Simulation summary

compound  system  method  remark  net charge on the attacked La by Bader partitioning [e]  Bader charge of the leaving oxygen [e]  Bader charge q of the N from the incoming molecule [e]  atoms-in-molecules (AIM) net charge of the transferred hydrogen [e]
amorphous La2Si2O7  reaction La-O + NH3 → La-NH2 + H-O of one molecule with one La-O bond, at one 2.36 Å bond picked for a low transition state, with the attacked La bonded to 7 O, and the leaving O to 3 La at angles of 109° and 110° to the bond, with the molecule beside it, before it reacts  r²SCAN+rVV10  a learned potential made the glass; other bonds change too  2.19  -1.33  -1.42  0.46